Simulation summary

When Al replacing Ge adjacent to Ga replacing Ge in tetragonal germanium dioxide (charge 0, spin 1, about Cs symmetry, nucleus: O with 2 Ge at 1.85 to 1.89 Å and 1 Al at 1.89 Å, 2.68 Å from the atom with the most spin, mean of 2 alike) is calculated with r2SCAN on HSE06 geometries, the electric quadrupole interaction constant eQV_zz/h of O-17 is 5.58 MHz and the local spin population from Voronoi analysis is 0.051 electrons.
When Ga replacing Zr adjacent to Si replacing Zr in monoclinic zirconia (charge 0, spin 1/2, about C1 symmetry, nucleus: O with 1 Si at 1.64 Å, 1 Ga at 2.04 Å and 1 Zr at 2.19 Å, 4.25 Å from the atom with the most spin) is calculated with r2SCAN on HSE06 geometries (remark: a lower, rearranged state exists), the electric quadrupole interaction constant eQV_zz/h of O-17 is 2.99 MHz and the local spin population from Voronoi analysis is 0.027 electrons.
We ran r2SCAN on HSE06 geometries on Hf replacing Al adjacent to a native O interstitial in α-alumina [R-3c] (charge +2, spin 1/2, about C1 symmetry, nucleus: O with 4 Al at 1.89 to 1.95 Å, 2.27 Å from the atom with the most spin) and found that its electric quadrupole interaction constant eQV_zz/h of O-17 is -2.42 MHz and its local spin population from Voronoi analysis is 0.052 electrons.
We ran r2SCAN on HSE06 geometries on Sn replacing Hf adjacent to Y replacing Hf in monoclinic hafnium oxide [P2_1/c] (charge +1, spin 1, about C1 symmetry, nucleus: O with 3 Hf at 2.03 to 2.16 Å, 2.76 Å from the atom with the most spin) and found that its electric quadrupole interaction constant eQV_zz/h of O-17 is -1.40 MHz and its local spin population from Voronoi analysis is 0.076 electrons.
We ran DD-PBE0 on HSE06 geometries on F replacing O adjacent to an O-site vacancy in zircon-type hafnium silicate (charge -2, spin 1/2, about Cs symmetry, nucleus: O with 1 Si at 1.62 Å and 2 Hf at 2.11 to 2.25 Å, 3.91 Å from the atom with the most spin, mean of 2 alike) (remark: the sign means little, as η is near 1) and found that its electric quadrupole interaction constant eQV_zz/h of O-17 is 2.59 MHz.
When N replacing O adjacent to Si replacing Hf in ordered Hf0.5Zr0.5O2 [Pc] (polar orthorhombic phase, Hf and Zr in alternate (001) planes, charge +2, spin 1/2, on the O site with 2 Hf and 2 Zr at a mean 2.19 Å, about C1 symmetry, nucleus: O with 1 Hf at 2.07 Å and 2 Zr at 2.11 to 2.18 Å, 2.51 Å from the atom with the most spin) is calculated with r2SCAN on HSE06 geometries, the electric quadrupole interaction constant eQV_zz/h of O-17 is 1.02 MHz and the local spin population from Voronoi analysis is 0.064 electrons.
When Cr replacing Ti in rutile titanium dioxide [P4_2/mnm] (charge +1, spin 1/2, about C1 symmetry, nucleus: O with 1 Cr at 1.84 Å and 2 Ti at 2.00 to 2.07 Å, 1.84 Å from the atom with the most spin) is calculated with r2SCAN on HSE06 geometries, the electric quadrupole interaction constant eQV_zz/h of O-17 is -2.91 MHz and the local spin population from Voronoi analysis is -0.002 electrons.
When N on O's site next to a vacancy of La in hexagonal La2O3 [P-3m1] (charge -3, spin 1/2, on the O site with 6 La at a mean 2.73 Å, about C1 symmetry, nucleus: O with 3 La at 2.28 to 2.31 Å, 3.44 Å from the atom with the most spin, mean of 2 alike) is calculated with PBEsol on HSE06 geometries (remark: the sign means little, as η is near 1), the electric quadrupole interaction constant eQV_zz/h of O-17 is 1.00 MHz.
When In replacing Ga adjacent to Li replacing Ga in monoclinic gallium oxide (charge -1, spin 1/2, on the Ga site with 4 O at a mean 1.84 Å and the Ga site with 6 O at a mean 2.00 Å, about C1 symmetry, nucleus: O with 1 Ga at 1.98 Å, 1 Li at 2.00 Å and 1 In at 2.17 Å, with the most spin) is calculated with r2SCAN on HSE06 geometries, the electric quadrupole interaction constant eQV_zz/h of O-17 is -12.3 MHz and the local spin population from Voronoi analysis is 0.795 electrons.